DFT results

A15 Ti3Ir (Pm-3n), Hf substituting for Ti, 4.17% Hf; PBEsol; lattice constant a 4.968 Å; mean distance from the doped site to its 14 nearest neighbours 2.921 Å; change in volume per atom 0.979 %